DFT results

r2SCAN+rVV10 run on WCr2O8 (P-3m1) finished: crystallographic density D_x = 4.672 g cm⁻³, lattice parameter a = 5.452 Å
r²SCAN run on LaYSe3 (Pnma) finished: crystallographic density D_x = 5.403 g cm⁻³, average nearest-neighbor distance ⟨d_NN⟩ = 2.852 Å, lattice parameter a = 7.763 Å, lattice parameter b = 10.46 Å, c lattice constant = 7.035 Å, mean Y-site bond distance (CN = 6) = 2.826 Å
r²SCAN run on Sc3RuAg2 (P4/mmm) finished: crystallographic density D_x = 6.694 g cm⁻³, average nearest-neighbor distance ⟨d_NN⟩ = 2.861 Å, lattice parameter a = 3.284 Å, c lattice constant = 10.39 Å, mean Ag-site bond distance (CN = 14) = 3.132 Å
r²SCAN run on IrSi2 (Pnnm) finished: crystallographic density D_x = 8.832 g cm⁻³, average nearest-neighbor distance ⟨d_NN⟩ = 2.411 Å, lattice parameter a = 5.711 Å, lattice parameter b = 5.794 Å, c lattice constant = 2.823 Å, average bond length from Si to its 6 closest atoms = 2.557 Å
r²SCAN run on In4AlPBi4 (I-4m2) finished: crystallographic density D_x = 6.532 g cm⁻³, average nearest-neighbor distance ⟨d_NN⟩ = 2.782 Å, lattice parameter a = 4.595 Å, c lattice constant = 32.58 Å, mean Bi-site bond distance (CN = 4) = 2.860 Å
r²SCAN run on TaNb3Ni2 (Amm2) finished: crystallographic density D_x = 10.38 g cm⁻³, average nearest-neighbor distance ⟨d_NN⟩ = 2.605 Å, lattice parameter a = 3.566 Å, lattice parameter b = 4.200 Å, c lattice constant = 12.33 Å, average bond length from Ta to its 12 closest atoms = 2.841 Å
r²SCAN run on BaPdSnSi2 (I4mm) finished: crystallographic density D_x = 6.174 g cm⁻³, average nearest-neighbor distance ⟨d_NN⟩ = 2.738 Å, lattice parameter a = 4.618 Å, c lattice constant = 10.56 Å, mean Sn-site bond distance (CN = 5) = 2.792 Å
r²SCAN run on PbGeO4 (Pnc2) finished: crystallographic density D_x = 8.335 g cm⁻³, average nearest-neighbor distance ⟨d_NN⟩ = 1.880 Å, lattice parameter a = 5.058 Å, lattice parameter b = 4.757 Å, c lattice constant = 5.694 Å, mean Pb-site bond distance (CN = 6) = 2.156 Å